Simulation summary

According to HSE06+D3(BJ), substitutional zirconium on the titanium site in trigonal TiSn3S2Se6 [P3m1] (1 out of 4) has a calculated maximum gap around the Fermi energy of 0.761 eV and a calculated HOMO-LUMO gap of 0.761 eV. At the TM level, Ni2AgZnF8 [Cmmm] (remark: not the ground state; doubtful: the average over energy may be far from the value at the Fermi level itself, and can even change the other way) shows a density of states within about 0.4 eV of the Fermi energy of 0.436 states/eV per atom and a spin polarization P close to the Fermi level of -12.78 %. According to DFT-r2SCAN, Sn substituting for Ti in Ti3Ag3S8 [R-3m] (1 in 6) has a unit-cell parameter a of 7.241 angstrom, a lattice parameter c of 18.90 angstrom, a ⟨d⟩ from the doped site to its 6 NNs of 2.573 angstrom and a volume change per atom of 2.304 %. According to PET-OMat-S (machine-learned potential), monoclinic Mn2TiSe4 [Cm] has an E_f of -0.7 eV per atom. At the DFT-r2SCAN level, Y substituting for Ba (18-fold site) in Ba3Ir4Ge16 [Fmmm] (1 in 6) shows a unit-cell parameter a of 9.215 angstrom, a unit-cell edge length b of 9.219 angstrom, a lattice parameter c of 22.44 angstrom, a ⟨d⟩ from the doped site to its 18 NNs of 3.460 angstrom and a volume change per atom of -0.989 %. According to DFT-r2SCAN, Ca4RhAu3 [R-3m] has a density of states within about 0.4 eV of the Fermi energy of 0.462 states/eV per atom. According to DFT-PBEsol, orthorhombic platinum monosilicide has a ΘD (elastic) of 334.6 K. According to DFT-HSE06, a neutral titanium antisite on the palladium site in cubic TiPdCuIn [F-43m] (32-atom supercell, elemental reference states) (remark: doubtful: it includes the strain energy of another functional's geometry) has a formation enthalpy of 2.6 eV.